Simulation summary

r²SCAN molecular dynamics gives the recoil ejection of H from the surface of HF-modified H-Si(111) (originally one H on each top Si, 3.5 HF/nm² added) (kick along the outward normal to the H atom, which has 1 H-Si bond to the surface and is outermost, 1.15 nm² cell at 0 K) (remark: not checked against measurements) an outward E_kin of H after escape (estimate for 4.511 eV recoil) of 0.15 eV and an outward E_kin of H after escape (estimate for 5.704 eV recoil) of 1.50 eV.